Simulation summary

compound; space group; system; functional; remark; integrated p spin density inside the atomic PAW sphere [electrons]
wurtzite ZnO; No. 186; Ag_Zn, charge 0, spin 1/2, about C3v symmetry, nucleus: O with 3 Zn at 1.93 to 1.95 Å and 1 Ag at 2.21 Å, 2.21 Å from the atom with the most spin, mean of 3 alike; DFT-HSE06; -; 0.053
diamond cubic Si; Fd-3m; N on Si's site, charge 0, spin 1/2, about C3v symmetry, nucleus: N with 3 Si at 1.84 Å, part of the defect, 3.14 Å from the atom with the most spin; DFT-HSE06; -; 0.029
β-Si₃N₄; -; Nᵢ, charge -2, spin 1/2, about C1 symmetry, nucleus: N with 3 Si at 1.70 to 1.86 Å, 2.07 Å from the atom with the most spin; DFT-HSE06; this charge is never the stable one; 0.250
α-GaN; -; Zn_Ga, charge 0, spin 1/2, about Cs symmetry, nucleus: N with 3 Ga at 1.91 to 1.93 Å and 1 Zn at 1.99 Å, 3.32 Å from the atom with the most spin, mean of 2 alike; DFT-HSE06; -; 0.044
sinoite (Si₂N₂O); -; Sb_Si, charge 0, spin 1/2, about C1 symmetry, nucleus: N with 2 Si at 1.71 to 1.72 Å and 1 Sb at 1.99 Å, 1.99 Å from the atom with the most spin; DFT-HSE06; -; 0.038
monoclinic Ga₂O₃; -; Al_Ga–Oᵢ complex, charge +1, spin 1/2, on the Ga site with 6 O at a mean 2.00 Å, about C1 symmetry, nucleus: O with 3 Ga at 1.84 to 1.94 Å, 2.61 Å from the atom with the most spin; DFT-HSE06; -; 0.017
InGaZnO4; P2/m; Si on Ga's site next to a vacancy of Ga, Ga and Zn ordered in rows, charge -1, spin 1/2, about C1 symmetry, nucleus: O with 3 In at 2.09 to 2.11 Å, 3.17 Å from the atom with the most spin; DFT-HSE06; this charge is never the stable one; 0.021
monoclinic HfO₂; No. 14; Ru_Hf, charge -1, spin 1/2, about C1 symmetry, nucleus: O with 3 Hf at 2.13 to 2.23 Å and 1 Ru at 2.23 Å, 2.23 Å from the atom with the most spin; DFT-HSE06; -; 0.004